DFT results

Crystal; Space group; Case; Functional; Result
molybdenum rhenium sulfide (MoReS₄); P-6m2; on the lattice of MoReSe4; rev-vdW-DF2; "mean distance to the nearest neighbour 2.421 Å; mean distance from the S site to its 3 nearest neighbours 2.421 Å"
Zr₃S₂Se₄; -; sheet; PBEsol; "mean distance to the nearest neighbour 2.599 Å; height between the outermost atoms 3.199 Å; lattice constant a 6.404 Å; mean distance from the Zr site to its 6 nearest neighbours 2.631 Å"
hafnium vanadium carbide (Hf₂VC₃); C2/m; +2% uniaxial strain along [010], other dimensions held; PBE; "mean distance to the nearest neighbour 2.196 Å; shortest distance from V to its first shell of neighbours 2.116 Å; longest distance from V to its first shell of neighbours 2.234 Å"
Sb₂Te₃; -; sheet, +1.5% biaxial strain in its plane; PBEsol; "mean distance to the nearest neighbour 3.027 Å; height between the outermost atoms 7.234 Å; shortest distance from Sb to its first shell of neighbours 2.996 Å; longest distance from Sb to its first shell of neighbours 3.150 Å"
Fe-Co compound Fe₃Co; Pm-3m; on the lattice of Fe3Pt; PBEsol; "mean distance to the nearest neighbour 2.597 Å; mean distance from the Co site to its 12 nearest neighbours 2.597 Å"
CuPt-ordered GaAs₀.₅Sb₀.₅; -; +3% uniaxial strain along [0001], other dimensions held; r2SCAN; "mean distance to the nearest neighbour 2.540 Å; shortest distance from As to its first shell of neighbours 2.500 Å; longest distance from As to its first shell of neighbours 2.545 Å"
tantalum niobium carbide (TaNb₂C₃); Immm; on the lattice of TaNb2N3; r2SCAN; "mean distance to the nearest neighbour 2.196 Å; mean distance from the C site to its 6 nearest neighbours 2.206 Å"
Pt2CuAl; I-4m2; on the lattice of Ag2CuAl; PBEsol; "mean distance to the nearest neighbour 2.725 Å; mean distance from the Pt site to its 12 nearest neighbours 2.757 Å"
Ni-Mn-Cu compound Ni₄MnCu₃; I4/mmm; +1.5% biaxial strain in the (001) plane, other dimensions held; PBE; "mean distance to the nearest neighbour 2.542 Å; shortest distance from Mn to its first shell of neighbours 2.542 Å; longest distance from Mn to its first shell of neighbours 2.602 Å"
Mn4CoP; P4/mcc; -; PBE; "mean distance to the nearest neighbour 2.218 Å; lattice constant a 5.349 Å; lattice constant c 4.552 Å; mean distance from the Mn site to its 15 nearest neighbours 2.650 Å"
PbZrO₂Se; P4mm; +2% biaxial strain in the (100) plane, other dimensions held; PBE; "mean distance to the nearest neighbour 2.323 Å; shortest distance from Se to its first shell of neighbours 2.631 Å; longest distance from Se to its first shell of neighbours 2.631 Å"
SnSSe; R3m; on the lattice of WSSe; PBE+D3(BJ); "mean distance to the nearest neighbour 2.639 Å; mean distance from the Sn site to its 6 nearest neighbours 2.687 Å"
MgZn3O4; Cm; +1.8% shear strain between [010] and [100]; r2SCAN; "mean distance to the nearest neighbour 1.968 Å; shortest distance from Zn to its first shell of neighbours 1.969 Å; longest distance from Zn to its first shell of neighbours 1.994 Å"
calcium bismuth niobium oxide (Ca₂BiNbO₆); P4/mmm; on the lattice of Sr2BiNbO6; PBEsol; "mean distance to the nearest neighbour 2.220 Å; mean distance from the Ca site to its 12 nearest neighbours 2.987 Å"
ordered Hf₀.₇₅Ti₀.₂₅W₂; R3m; +1.6% uniaxial strain along [0001], other dimensions held; PBE; "mean distance to the nearest neighbour 2.840 Å; shortest distance from W to its first shell of neighbours 2.679 Å; longest distance from W to its first shell of neighbours 2.721 Å"
HgZn2SeTe2; P3m1; -3.6% biaxial strain in the (0001) plane, other dimensions held; PBEsol; "mean distance to the nearest neighbour 2.521 Å; shortest distance from Te to its first shell of neighbours 2.560 Å; longest distance from Te to its first shell of neighbours 2.725 Å"
wurtzite AlSb; -; -2.25% uniaxial strain along [0001], other dimensions held; r2SCAN; "mean distance to the nearest neighbour 2.649 Å; shortest distance from Sb to its first shell of neighbours 2.649 Å; longest distance from Sb to its first shell of neighbours 2.660 Å"
CdAl2GeO6; R3; +0.75% shear strain between [1-100] and [11-20]; PBE; "mean distance to the nearest neighbour 1.919 Å; shortest distance from Ge to its first shell of neighbours 1.899 Å; longest distance from Ge to its first shell of neighbours 2.029 Å"
chromium selenide (CrSe₂); -; sheet; PBE; "mean distance to the nearest neighbour 2.489 Å; height between the outermost atoms 2.978 Å; lattice constant a 3.455 Å; mean distance from the Se site to its 3 nearest neighbours 2.489 Å"
As₂Te₃; -; sheet; PBEsol; "mean distance to the nearest neighbour 2.598 Å; height between the outermost atoms 3.203 Å; lattice constant a 4.272 Å; lattice constant b 12.92 Å; mean distance from the Te site to its 2 nearest neighbours 2.660 Å"
HgGaSSe; P-6m2; on the lattice of InGaSSe; r²SCAN+D3(BJ); "mean distance to the nearest neighbour 2.430 Å; mean distance from the Hg site to its 4 nearest neighbours 2.539 Å"
Fe9CoPd2; P4/mmm; +1.5% biaxial strain in the (001) plane, other dimensions held; PBEsol; "mean distance to the nearest neighbour 2.498 Å; shortest distance from Pd to its first shell of neighbours 2.541 Å; longest distance from Pd to its first shell of neighbours 3.154 Å"
hafnium titanium niobium nitride (Hf₂TiNbN₄); R3m; +2% biaxial strain in the (0001) plane, other dimensions held; PBEsol; "mean distance to the nearest neighbour 2.212 Å; shortest distance from Nb to its first shell of neighbours 2.226 Å; longest distance from Nb to its first shell of neighbours 2.249 Å"
zirconium hafnium carbide (ZrHf₂C₃); P-3m1; on the lattice of ZrTa2C3; PBEsol; "mean distance to the nearest neighbour 2.252 Å; mean distance from the Hf site to its 6 nearest neighbours 2.250 Å"